Relaxed structures from a DFT study of these cases:
- (2,4-dimethylpentadienyl)(ethylcyclopentadienyl)ruthenium adsorbed on amorphous MoO3 with 4.1 OH per nm² (a model of molybdenum's native oxide)
- the reaction Ru(EtCp)(dmpd) → RuC14H20* (in which its Ru-C bond parts; Ru(EtCp)(dmpd) = (2,4-dimethylpentadienyl)(ethylcyclopentadienyl)ruthenium) on amorphous MoO3 with 4.1 OH per nm² (a model of molybdenum's native oxide)
- the reaction O-H* + Ru(EtCp)(dmpd) → O-Ru(EtCp)* + Hdmpd (Ru(EtCp)(dmpd) = (2,4-dimethylpentadienyl)(ethylcyclopentadienyl)ruthenium) on amorphous MoO3 with 4.1 OH per nm² (a model of molybdenum's native oxide)
- the reaction O-H* + Ru(EtCp)(dmpd) → O-Ru(dmpd)* + EtCpH (Ru(EtCp)(dmpd) = (2,4-dimethylpentadienyl)(ethylcyclopentadienyl)ruthenium) on amorphous MoO3 with 4.1 OH per nm² (a model of molybdenum's native oxide)

They can include metastable forms and reference structures, such as a clean host or a free molecule. Learned potentials proposed many of the starting structures, and made any amorphous part.

A slab (C14H26Mo24O75Ru), relaxed in r2SCAN+rVV10 with the first 43 atoms held:
140
Lattice="13 0 0 -6.5 11.2583 0 0 0 35" pbc="T T F"
O -2.15 4.494 6
O -0.95 9.185 7.228
O 8.567 1.091 7.396
Mo -2.117 4.834 7.626
O -1.539 6.527 7.747
O 6.435 5.624 7.984
O 9.152 5.327 8.115
O -0.499 4.086 8.322
O 10.257 3.019 8.43
O 5.812 8.746 8.506
O 2.169 2.164 8.592
O 3.189 4.625 8.637
Mo -1.074 8.255 8.609
O 0.763 7.199 8.722
Mo 8.962 1.84 8.828
O 2.924 8.847 8.979
O 7.749 3.328 9.081
Mo 7.602 5.463 9.164
O -2.623 8.65 9.317
O 4.824 2.537 9.488
Mo 2.947 3.269 9.6
O 0.022 9.267 9.84
O 9.829 0.616 9.915
O -0.38 1.605 9.936
O 7.693 7.056 9.885
Mo 1.635 8.255 9.87
Mo -0.29 3.282 9.985
O -5.095 9.765 10.029
O 7.378 1.193 10.089
Mo 6.277 8.704 10.109
O -2.503 11.09 10.23
Mo 6.331 2.698 10.397
O 1.331 3.843 10.587
O 6.424 4.612 10.554
O -1.199 6.78 10.633
O 5.244 7.024 10.683
O 5.21 9.742 10.908
Mo -3.538 9.984 10.949
O 9.081 5.018 10.977
O -1.529 3.874 11.064
O 2.178 7.141 11.236
O 3.85 4.557 11.278
O 2.118 9.838 11.312
O 3.042 2.055 11.461
Mo 9.026 0.251 11.626
O 9.093 2.452 11.7
Mo 4.912 5.76 11.883
O -2.698 8.598 11.986
O 5.966 2.431 12.052
Mo 9.684 4.041 12.272
Mo -1.501 7.234 12.258
O 7.158 8.289 12.358
O -4.087 10.898 12.35
O 10.331 0.195 12.663
O 0.163 7.731 12.776
O 7.556 0.525 12.856
O -2.133 5.75 12.94
O 0.853 2 13.036
Mo 2.774 1.691 13.14
O 6.156 5.161 13.059
O 3.907 6.661 13.09
Mo 1.96 7.028 13.204
O 11.115 3.086 13.511
O 4.539 0.734 13.628
O 8.623 4.385 13.617
O 1.462 5.518 13.761
O 3.302 3.101 13.892
Mo 6.284 1.159 13.996
Mo 7.096 8.383 14.091
Mo -0.519 2.241 14.254
O -1.876 8.01 14.481
O 2.168 8.106 14.528
O 6.552 2.823 14.628
O 5.665 9.251 14.642
O 7.218 6.73 14.846
O -4.489 9.165 14.769
O 11.942 0.713 14.927
O 2.157 0.778 14.949
Mo 6.757 4.751 14.866
H 2.824 9.415 15.017
H -2.233 10.725 14.99
O 6.563 0.187 15.341
O 3.288 10.245 15.356
O 0.065 3.213 15.532
O 5.325 4.986 15.677
H -0.902 4.609 15.858
H 8.509 6.83 15.885
O -2.478 10.365 15.867
O -1.625 5.251 16.05
H 1.751 5.392 16.115
Mo -2.492 8.348 16.052
O 8.034 4.577 16.241
Mo 4.855 10.386 16.263
H 2.94 4.009 16.436
O -3.639 6.835 16.388
Mo -4.404 11.038 16.427
O -6.129 10.642 16.624
O 10.218 2.869 16.732
H 0.463 6.512 16.741
Mo 9.833 4.546 16.845
C 1.433 6.058 16.905
O -1.239 8.071 17.126
H 10.652 1.384 17.16
O 4.867 9.034 17.258
O 10.898 0.451 17.438
C 3.299 3.856 17.445
H 2.091 8.885 17.401
O -3.874 9.283 17.396
O 2.429 0.84 17.687
H 3.578 2.833 17.661
C 2.341 6.791 17.703
H -4.592 8.744 17.742
C 3.963 4.859 18.189
C 3.534 6.218 18.23
C 1.938 8.152 18.198
H -0.546 3.177 18.383
H 0.874 8.173 18.434
O 9.833 4.907 18.494
H 6.034 4.531 18.564
Ru 1.827 4.873 18.681
H 4.075 6.851 18.926
C 0.038 3.673 19.143
C 5.087 4.468 19.11
H 2.514 8.467 19.068
H -0.912 5.689 19.299
H 4.974 3.436 19.442
H 1.587 2.146 19.648
C -0.149 5.001 19.633
C 1.166 3.123 19.826
H 5.156 5.118 19.984
C 0.835 5.27 20.638
C 1.644 4.095 20.753
H 0.564 7.357 20.846
H 3.042 6.894 21.142
H 2.492 3.975 21.41
C 0.933 6.522 21.448
C 2.332 6.825 21.968
H 0.24 6.434 22.294
H 2.346 7.769 22.512
H 2.683 6.047 22.648

A slab (C14H26Mo24O75Ru), relaxed in r2SCAN+rVV10 with the first 43 atoms held:
140
Lattice="13 0 0 -6.5 11.2583 0 0 0 35" pbc="T T F"
O -2.15 4.494 6
O -0.95 9.185 7.228
O 8.567 1.091 7.396
Mo -2.117 4.834 7.626
O -1.539 6.527 7.747
O 6.435 5.624 7.984
O 9.152 5.327 8.115
O -0.499 4.086 8.322
O 10.257 3.019 8.43
O 5.812 8.746 8.506
O 2.169 2.164 8.592
O 3.189 4.625 8.637
Mo -1.074 8.255 8.609
O 0.763 7.199 8.722
Mo 8.962 1.84 8.828
O 2.924 8.847 8.979
O 7.749 3.328 9.081
Mo 7.602 5.463 9.164
O -2.623 8.65 9.317
O 4.824 2.537 9.488
Mo 2.947 3.269 9.6
O 0.022 9.267 9.84
O 9.829 0.616 9.915
O -0.38 1.605 9.936
O 7.693 7.056 9.885
Mo 1.635 8.255 9.87
Mo -0.29 3.282 9.985
O -5.095 9.765 10.029
O 7.378 1.193 10.089
Mo 6.277 8.704 10.109
O -2.503 11.09 10.23
Mo 6.331 2.698 10.397
O 1.331 3.843 10.587
O 6.424 4.612 10.554
O -1.199 6.78 10.633
O 5.244 7.024 10.683
O 5.21 9.742 10.908
Mo -3.538 9.984 10.949
O 9.081 5.018 10.977
O -1.529 3.874 11.064
O 2.178 7.141 11.236
O 3.85 4.557 11.278
O 2.118 9.838 11.312
O 3.061 2.068 11.46
Mo 9.04 0.253 11.63
O 9.112 2.46 11.705
Mo 4.905 5.761 11.894
O 5.972 2.405 12.048
O -2.713 8.593 11.98
Mo 9.714 4.046 12.254
Mo -1.505 7.246 12.254
O -4.095 10.9 12.347
O 7.186 8.274 12.359
O 10.377 0.212 12.629
O 0.153 7.775 12.753
O 7.61 0.532 12.898
O 0.83 1.976 12.961
O -2.148 5.767 12.951
Mo 2.779 1.675 13.128
O 6.068 5.138 13.142
O 3.878 6.678 13.093
Mo 1.958 7.112 13.198
O 11.127 3.128 13.537
O 8.577 4.39 13.587
O 4.484 0.753 13.656
O 3.218 3.097 13.936
O 1.444 5.649 13.865
Mo 6.294 1.135 14.01
Mo 7.095 8.362 14.092
Mo -0.476 2.262 14.221
O -1.867 8.083 14.452
O 2.187 8.276 14.453
O 6.604 2.782 14.617
O 5.634 9.201 14.629
Mo 6.98 4.697 14.802
O 7.276 6.715 14.84
O -4.512 9.18 14.813
H 2.786 9.631 14.849
O 2.033 0.745 14.922
O 12.002 0.74 14.934
H -2.295 10.828 14.979
O 3.267 10.461 15.169
O 6.474 0.185 15.393
O 0.218 3.247 15.43
H 3.407 4.795 15.492
H 3.531 6.611 15.663
H -0.689 4.717 15.792
H 8.669 6.805 15.842
O -2.536 10.443 15.853
Mo -2.445 8.429 16.035
O 5.804 4.831 16.098
O -1.377 5.348 16.1
C 3.343 5.656 16.14
H 3.851 3.166 16.175
O 8.438 4.454 16.162
Mo 4.775 10.43 16.178
O -3.525 6.883 16.405
Mo -4.506 10.989 16.381
O 6.79 10.49 16.635
O 10.648 2.88 16.861
Mo 10.113 4.532 16.876
O -1.149 8.223 17.077
O 4.524 9.037 17.105
H 10.817 1.469 17.181
C 4.152 3.027 17.204
H 0.827 6.863 17.207
H 2.297 7.818 17.242
C 2.563 5.691 17.304
O 10.89 0.46 17.392
H 4.878 2.239 17.375
H 6.253 7.566 17.414
O -3.838 9.31 17.422
O 2.277 0.826 17.633
C 1.82 6.935 17.666
H -4.519 8.71 17.74
Ru 4.724 5.14 17.789
H 7.648 5.299 17.971
C 6.039 6.852 18.193
C 3.359 3.418 18.281
C 2.603 4.634 18.265
O 9.922 4.959 18.517
C 6.779 5.656 18.504
H 1.679 7.056 18.74
C 4.94 6.912 19.081
H 4.19 7.686 19.092
H 2.1 4.864 19.2
H 7.085 3.071 19.514
H 2.512 2.026 19.6
H 4.263 2.018 19.629
C 3.393 2.669 19.578
C 6.163 4.977 19.579
C 4.991 5.737 19.903
C 6.702 3.769 20.264
H 3.367 3.327 20.447
H 8.657 4.615 20.663
H 4.282 5.485 20.679
H 5.904 3.263 20.81
C 7.836 4.159 21.218
H 8.216 3.274 21.728
H 7.487 4.866 21.973

A slab (C14H26Mo24O75Ru), relaxed in r2SCAN+rVV10 with the first 43 atoms held:
140
Lattice="13 0 0 -6.5 11.2583 0 0 0 35" pbc="T T F"
O -2.15 4.494 6
O -0.95 9.185 7.228
O 8.567 1.091 7.396
Mo -2.117 4.834 7.626
O -1.539 6.527 7.747
O 6.435 5.624 7.984
O 9.152 5.327 8.115
O -0.499 4.086 8.322
O 10.257 3.019 8.43
O 5.812 8.746 8.506
O 2.169 2.164 8.592
O 3.189 4.625 8.637
Mo -1.074 8.255 8.609
O 0.763 7.199 8.722
Mo 8.962 1.84 8.828
O 2.924 8.847 8.979
O 7.749 3.328 9.081
Mo 7.602 5.463 9.164
O -2.623 8.65 9.317
O 4.824 2.537 9.488
Mo 2.947 3.269 9.6
O 0.022 9.267 9.84
O 9.829 0.616 9.915
O -0.38 1.605 9.936
O 7.693 7.056 9.885
Mo 1.635 8.255 9.87
Mo -0.29 3.282 9.985
O -5.095 9.765 10.029
O 7.378 1.193 10.089
Mo 6.277 8.704 10.109
O -2.503 11.09 10.23
Mo 6.331 2.698 10.397
O 1.331 3.843 10.587
O 6.424 4.612 10.554
O -1.199 6.78 10.633
O 5.244 7.024 10.683
O 5.21 9.742 10.908
Mo -3.538 9.984 10.949
O 9.081 5.018 10.977
O -1.529 3.874 11.064
O 2.178 7.141 11.236
O 3.85 4.557 11.278
O 2.118 9.838 11.312
O 3.042 2.046 11.44
Mo 9.062 0.245 11.635
O 9.114 2.456 11.718
Mo 4.901 5.767 11.893
O -2.723 8.579 11.979
O 5.982 2.414 12.05
Mo 9.7 4.051 12.268
Mo -1.508 7.237 12.256
O -4.08 10.885 12.363
O 7.121 8.353 12.491
O 10.372 0.18 12.671
O 0.153 7.773 12.742
O 7.626 0.525 12.885
O -2.138 5.745 12.943
O 0.856 1.941 13.044
Mo 2.813 1.687 13.125
O 6.094 5.167 13.118
O 3.889 6.705 13.085
Mo 1.983 7.21 13.198
O 11.118 3.1 13.517
O 4.525 0.752 13.603
O 8.579 4.399 13.613
O 3.28 3.133 13.861
Mo 6.317 1.138 13.988
O 1.515 5.827 14.061
Mo -0.502 2.251 14.247
Mo 7.066 8.404 14.224
O 2.262 8.508 14.287
O -1.845 8.011 14.435
O 6.6 2.792 14.597
Mo 6.925 4.71 14.813
O 7.18 6.727 14.907
O 5.655 9.244 14.867
H -2.231 10.712 14.864
O 2.227 0.826 15.006
O 11.965 0.76 14.993
O -4.491 9.159 14.977
H 2.934 9.669 15.05
O 6.5 0.208 15.384
H 3.457 6.565 15.415
O 0.144 3.266 15.467
O 3.339 10.358 15.654
H -0.808 4.675 15.844
O -2.428 10.359 15.759
H 8.554 6.801 15.936
H 2.29 3.56 15.987
O 5.651 4.791 16.013
Mo -2.466 8.348 16.006
H 4.75 2.51 16.076
O -1.467 5.335 16.148
O 8.277 4.484 16.233
H 4.971 7.163 16.221
C 3.984 6.753 16.336
O -3.556 6.807 16.354
Mo -4.32 11.002 16.422
H 1.312 6.663 16.503
Mo 4.939 10.548 16.494
O -6.07 10.754 16.679
C 4.188 2.853 16.93
O 10.496 2.926 16.859
C 2.903 3.445 16.868
Mo 9.971 4.592 16.918
O -1.206 8.153 17.099
H 1.629 8.272 17.101
H 10.81 1.656 17.267
C 1.742 7.21 17.345
H 6.263 6.886 17.44
C 3.206 6.958 17.483
O -3.788 9.266 17.452
O 11.042 0.666 17.582
Ru 4.37 4.989 17.578
O 4.977 9.262 17.589
O 2.64 0.7 17.74
H 0.687 4.8 17.84
H 0.241 2.362 18.02
C 2.533 3.807 18.195
H 1.171 7.01 18.248
C 4.679 2.899 18.267
C 6.118 6.211 18.268
H -3.337 9.465 18.28
H 5.626 2.514 18.611
C 1.174 4.225 18.628
O 9.85 4.99 18.565
H 7.01 5.687 18.597
C 3.75 6.751 18.787
C 0.333 2.973 18.918
C 3.654 3.5 19.046
H -0.668 3.27 19.231
C 5.073 6.369 19.184
H 1.231 4.853 19.522
H 3.013 6.736 19.585
H 0.785 2.36 19.7
H 3.682 3.662 20.114
C 5.283 5.986 20.621
H 6 5.169 20.706
H 4.357 5.716 21.127
H 5.712 6.848 21.139

A slab (C14H26Mo24O75Ru), relaxed in r2SCAN+rVV10 with the first 43 atoms held:
140
Lattice="13 0 0 -6.5 11.2583 0 0 0 35" pbc="T T F"
O -2.15 4.494 6
O -0.95 9.185 7.228
O 8.567 1.091 7.396
Mo -2.117 4.834 7.626
O -1.539 6.527 7.747
O 6.435 5.624 7.984
O 9.152 5.327 8.115
O -0.499 4.086 8.322
O 10.257 3.019 8.43
O 5.812 8.746 8.506
O 2.169 2.164 8.592
O 3.189 4.625 8.637
Mo -1.074 8.255 8.609
O 0.763 7.199 8.722
Mo 8.962 1.84 8.828
O 2.924 8.847 8.979
O 7.749 3.328 9.081
Mo 7.602 5.463 9.164
O -2.623 8.65 9.317
O 4.824 2.537 9.488
Mo 2.947 3.269 9.6
O 0.022 9.267 9.84
O 9.829 0.616 9.915
O -0.38 1.605 9.936
O 7.693 7.056 9.885
Mo 1.635 8.255 9.87
Mo -0.29 3.282 9.985
O -5.095 9.765 10.029
O 7.378 1.193 10.089
Mo 6.277 8.704 10.109
O -2.503 11.09 10.23
Mo 6.331 2.698 10.397
O 1.331 3.843 10.587
O 6.424 4.612 10.554
O -1.199 6.78 10.633
O 5.244 7.024 10.683
O 5.21 9.742 10.908
Mo -3.538 9.984 10.949
O 9.081 5.018 10.977
O -1.529 3.874 11.064
O 2.178 7.141 11.236
O 3.85 4.557 11.278
O 2.118 9.838 11.312
O 3.048 2.067 11.461
Mo 9.032 0.261 11.633
O 9.092 2.443 11.69
Mo 4.921 5.75 11.873
O -2.705 8.597 11.979
O 5.961 2.436 12.053
Mo 9.731 4.035 12.24
Mo -1.498 7.24 12.258
O -4.096 10.901 12.346
O 7.126 8.258 12.38
O 10.332 0.204 12.678
O 7.54 0.516 12.845
O 0.165 7.723 12.78
O 0.826 2.002 12.988
O -2.14 5.763 12.955
Mo 2.748 1.688 13.13
O 3.913 6.701 13.057
O 6.019 5.08 13.209
Mo 1.98 7.066 13.207
O 11.111 3.082 13.524
O 4.498 0.747 13.649
O 8.623 4.373 13.6
O 1.513 5.567 13.825
O 3.254 3.087 13.921
Mo 6.279 1.109 14.007
Mo 7.091 8.366 14.116
Mo -0.516 2.224 14.245
O -1.865 8.094 14.448
O 2.193 8.179 14.504
O 6.711 2.766 14.618
Mo 7.04 4.631 14.74
O 5.644 9.224 14.689
O 7.205 6.722 14.846
O -4.497 9.161 14.801
O 11.946 0.71 14.942
O 2.048 0.754 14.906
H 2.783 9.482 14.991
H -2.298 10.838 14.963
H 3.813 5.385 15.195
O 3.264 10.312 15.322
O 6.571 0.189 15.384
O 0.083 3.209 15.506
O -2.512 10.465 15.848
H -0.77 4.637 15.887
H 8.606 6.857 15.885
H 4.721 6.693 15.991
Mo -2.451 8.452 16.026
O 5.574 4.777 16.058
O -1.442 5.313 16.149
C 4.428 5.639 16.059
O 8.226 4.643 16.179
Mo 4.813 10.362 16.257
O -3.544 6.892 16.383
Mo -4.466 11.053 16.411
H 2.413 3.812 16.479
H 1.689 5.396 16.631
O 6.834 10.587 16.66
O 10.315 2.964 16.864
Mo 9.994 4.649 16.91
H 7.261 2.077 17.075
C 2.348 4.679 17.137
O -1.165 8.21 17.063
H 10.741 1.385 17.209
H 6.42 6.571 17.205
O 4.731 9.003 17.242
C 3.692 5.301 17.34
O -3.84 9.348 17.415
O 10.901 0.435 17.451
H 4.652 1.501 17.46
O 2.346 0.931 17.614
H -4.545 8.785 17.751
C 6.68 2.332 17.949
C 5.287 2.055 18.133
Ru 5.549 4.238 18.128
H 1.877 4.381 18.074
C 6.469 6.234 18.23
O 9.906 5.058 18.55
C 4.048 5.785 18.606
H 7.437 6.349 18.708
C 7.161 3.037 19.075
C 5.338 6.209 19.069
H 8.165 3.407 19.217
H 2.77 2.57 19.337
C 4.893 2.6 19.4
H 3.319 5.612 19.394
H 3.524 0.288 19.981
C 6.057 3.22 19.967
C 3.568 2.452 20.07
C 5.487 6.488 20.537
C 3.442 1.076 20.731
H 5.301 7.553 20.708
H 3.455 3.24 20.82
H 6.095 3.71 20.929
H 6.5 6.273 20.877
H 4.777 5.924 21.144
H 2.474 0.977 21.223
H 4.225 0.923 21.476

A slab (C14H26Mo24O75Ru), relaxed in r2SCAN+rVV10 with the first 43 atoms held:
140
Lattice="13 0 0 -6.5 11.2583 0 0 0 35" pbc="T T F"
O -2.15 4.494 6
O -0.95 9.185 7.228
O 8.567 1.091 7.396
Mo -2.117 4.834 7.626
O -1.539 6.527 7.747
O 6.435 5.624 7.984
O 9.152 5.327 8.115
O -0.499 4.086 8.322
O 10.257 3.019 8.43
O 5.812 8.746 8.506
O 2.169 2.164 8.592
O 3.189 4.625 8.637
Mo -1.074 8.255 8.609
O 0.763 7.199 8.722
Mo 8.962 1.84 8.828
O 2.924 8.847 8.979
O 7.749 3.328 9.081
Mo 7.602 5.463 9.164
O -2.623 8.65 9.317
O 4.824 2.537 9.488
Mo 2.947 3.269 9.6
O 0.022 9.267 9.84
O 9.829 0.616 9.915
O -0.38 1.605 9.936
O 7.693 7.056 9.885
Mo 1.635 8.255 9.87
Mo -0.29 3.282 9.985
O -5.095 9.765 10.029
O 7.378 1.193 10.089
Mo 6.277 8.704 10.109
O -2.503 11.09 10.23
Mo 6.331 2.698 10.397
O 1.331 3.843 10.587
O 6.424 4.612 10.554
O -1.199 6.78 10.633
O 5.244 7.024 10.683
O 5.21 9.742 10.908
Mo -3.538 9.984 10.949
O 9.081 5.018 10.977
O -1.529 3.874 11.064
O 2.178 7.141 11.236
O 3.85 4.557 11.278
O 2.118 9.838 11.312
O 3.047 2.046 11.445
Mo 9.038 0.247 11.627
O 9.085 2.45 11.695
Mo 4.904 5.768 11.893
O -2.731 8.571 11.976
O 5.971 2.435 12.053
Mo 9.68 4.037 12.271
Mo -1.513 7.227 12.257
O -4.076 10.89 12.357
O 7.061 8.311 12.455
O 10.329 0.184 12.685
O 7.562 0.512 12.839
O 0.145 7.77 12.753
O -2.113 5.723 12.932
O 0.869 1.965 13.037
Mo 2.797 1.698 13.13
O 6.136 5.18 13.091
O 3.902 6.688 13.087
Mo 1.973 7.185 13.204
O 11.098 3.036 13.476
O 4.557 0.748 13.61
O 8.621 4.393 13.615
O 3.305 3.129 13.853
Mo 6.307 1.153 13.988
O 1.504 5.781 14.015
Mo -0.52 2.227 14.233
Mo 7.053 8.391 14.19
O 2.252 8.461 14.314
O -1.906 7.965 14.447
O 6.624 2.801 14.618
O -4.502 9.156 14.818
O 5.666 9.269 14.837
Mo 6.769 4.74 14.888
O 7.163 6.724 14.932
H -2.188 10.671 14.917
O 11.992 0.719 14.986
O 2.244 0.799 14.96
H 2.922 9.584 15.125
O 6.58 0.168 15.325
O 0.058 3.264 15.453
O 5.327 4.834 15.718
O 3.371 10.289 15.685
H -0.882 4.692 15.774
H 3.105 6.17 15.847
O -2.408 10.328 15.807
H 2.705 4.418 16.047
O -1.616 5.304 16.005
H 8.499 6.84 15.96
Mo -2.456 8.315 16.041
O 8.062 4.577 16.253
O -3.637 6.839 16.436
Mo -4.266 11.073 16.444
Mo 4.989 10.506 16.467
H 3.815 7.669 16.587
O 10.274 2.886 16.653
C 3.123 6.844 16.688
O -5.999 10.755 16.7
Mo 9.875 4.558 16.825
C 2.459 4.046 17.031
O -1.162 8.038 17.059
H 10.774 1.536 17.218
H 2.667 2.991 17.164
H 1.22 9.029 17.382
O -3.76 9.31 17.414
C 1.999 7.053 17.522
O 11.078 0.635 17.57
O 5.094 9.226 17.561
O 2.666 0.875 17.677
C 1.404 4.573 17.812
H -4.475 8.8 17.808
H -0.228 3.232 18.023
C 1.188 5.974 17.977
H 6.096 6.355 18.081
C 1.758 8.416 18.109
H 2.704 8.914 18.321
H 5.645 3.722 18.404
Ru 3.326 5.514 18.37
O 9.917 4.868 18.481
C 0.573 3.639 18.648
H 0.423 6.243 18.7
C 5.439 5.911 18.813
H 1.166 2.787 18.986
C 5.193 4.516 18.98
H 1.162 8.371 19.021
H 0.117 4.133 19.505
H 3.444 2.402 19.736
C 4.643 6.614 19.764
H 4.589 7.687 19.867
C 4.253 4.343 20.045
C 3.897 5.652 20.508
C 3.774 3.028 20.572
H 4.636 2.505 21.003
H 1.816 3.69 21.232
H 3.207 5.871 21.308
C 2.675 3.142 21.62
H 2.331 2.153 21.923
H 3.032 3.659 22.512

A slab (C14H26Mo24O75Ru), relaxed in r2SCAN+rVV10 with the first 43 atoms held:
140
Lattice="13 0 0 -6.5 11.2583 0 0 0 35" pbc="T T F"
O -2.15 4.494 6
O -0.95 9.185 7.228
O 8.567 1.091 7.396
Mo -2.117 4.834 7.626
O -1.539 6.527 7.747
O 6.435 5.624 7.984
O 9.152 5.327 8.115
O -0.499 4.086 8.322
O 10.257 3.019 8.43
O 5.812 8.746 8.506
O 2.169 2.164 8.592
O 3.189 4.625 8.637
Mo -1.074 8.255 8.609
O 0.763 7.199 8.722
Mo 8.962 1.84 8.828
O 2.924 8.847 8.979
O 7.749 3.328 9.081
Mo 7.602 5.463 9.164
O -2.623 8.65 9.317
O 4.824 2.537 9.488
Mo 2.947 3.269 9.6
O 0.022 9.267 9.84
O 9.829 0.616 9.915
O -0.38 1.605 9.936
O 7.693 7.056 9.885
Mo 1.635 8.255 9.87
Mo -0.29 3.282 9.985
O -5.095 9.765 10.029
O 7.378 1.193 10.089
Mo 6.277 8.704 10.109
O -2.503 11.09 10.23
Mo 6.331 2.698 10.397
O 1.331 3.843 10.587
O 6.424 4.612 10.554
O -1.199 6.78 10.633
O 5.244 7.024 10.683
O 5.21 9.742 10.908
Mo -3.538 9.984 10.949
O 9.081 5.018 10.977
O -1.529 3.874 11.064
O 2.178 7.141 11.236
O 3.85 4.557 11.278
O 2.118 9.838 11.312
O 3.046 2.056 11.453
Mo 9.027 0.251 11.624
O 9.085 2.453 11.701
Mo 4.911 5.758 11.886
O -2.705 8.593 11.987
O 5.969 2.434 12.052
Mo 9.679 4.041 12.275
Mo -1.505 7.235 12.256
O -4.087 10.896 12.348
O 7.165 8.263 12.368
O 10.332 0.197 12.663
O 7.555 0.517 12.85
O 0.16 7.747 12.77
O -2.135 5.748 12.933
O 0.848 1.995 13.009
Mo 2.775 1.699 13.136
O 6.12 5.151 13.101
O 3.892 6.651 13.091
Mo 1.941 7.016 13.197
O 11.111 3.078 13.494
O 4.543 0.751 13.622
O 8.618 4.391 13.617
O 1.42 5.503 13.722
O 3.289 3.113 13.885
Mo 6.292 1.158 13.993
Mo 7.099 8.371 14.101
Mo -0.521 2.23 14.229
O -1.874 8.012 14.483
O 6.595 2.813 14.627
O 2.152 8.057 14.553
O 5.688 9.282 14.624
O -4.479 9.135 14.78
O 11.943 0.704 14.92
O 2.153 0.768 14.909
Mo 6.752 4.746 14.902
O 7.165 6.723 14.886
H 2.826 9.369 15.047
H -2.231 10.729 14.959
O 6.56 0.179 15.334
O 3.29 10.208 15.355
O 0.071 3.212 15.489
H -0.904 4.653 15.698
O 5.344 4.87 15.783
O -2.469 10.378 15.841
O -1.659 5.262 15.866
H 3.055 5.485 15.867
H 8.504 6.854 15.947
Mo -2.483 8.366 16.053
O 8.06 4.589 16.249
Mo 4.862 10.4 16.241
O -3.631 6.861 16.418
H 0.806 6.883 16.413
Mo -4.381 11.079 16.424
O 10.241 2.852 16.624
C 2.343 5.274 16.647
O -6.107 10.709 16.644
Mo 9.882 4.53 16.771
C 1.155 6.007 16.936
H 10.642 1.382 17.135
O -1.217 8.099 17.118
O 4.942 9.043 17.23
O 10.864 0.444 17.418
O -3.849 9.333 17.403
O 2.494 0.934 17.626
H 3.226 3.477 17.64
C 2.436 4.213 17.59
H -4.567 8.806 17.77
C 0.505 5.38 18.039
H 0.095 1.858 18.133
O 10.011 4.874 18.42
C 1.301 4.268 18.462
H -0.421 5.703 18.494
H 1.65 8.897 18.472
Ru 2.475 6.136 18.678
H 5.324 5.654 18.83
H -1.097 2.916 18.894
H 3.403 8.623 18.88
H 4.786 7.386 18.965
C 2.381 8.299 19.007
C -0.176 2.355 19.064
C 4.586 6.353 19.21
C 0.947 3.284 19.528
H -0.382 1.586 19.811
H 1.834 2.7 19.782
H -0.125 8.152 19.823
C 1.929 7.636 20.17
H 4.679 3.961 20.322
H 0.632 3.815 20.432
C 3.87 5.95 20.362
C 0.521 7.867 20.654
C 2.682 6.604 20.813
C 4.229 4.652 21.036
H 0.101 6.986 21.139
H 0.515 8.691 21.373
H 3.364 4.17 21.492
H 2.161 6.094 21.618
H 4.969 4.839 21.819
